Simulation summary

## BaPuO3 [Pm-3m]
r2SCAN results
remark: the crystal is unstable
−ΔE for reaction with Mg(s): 1.84 eV per Mg atom

## W(110)/SrO(001) (rock salt type)
r²SCAN+rVV10 results
interlayer distance at the interface: 2.38 Å

## monoclinic As2Te3(201) contacted by hexagonal NiAs(10-11), fit 2
r²SCAN+rVV10 with HSE06 band edges results
remark: this method failed a lab check: a barrier's change between two metals on one substrate
electron injection barrier: 0.258 eV
hole injection barrier: 0.407 eV

## hexagonal ScTe(10-10)/rhombohedral Bi2Se3(0001)
r²SCAN+rVV10 results
remark: this method failed a lab check: work of separation
work of separation: 0.303 J/m²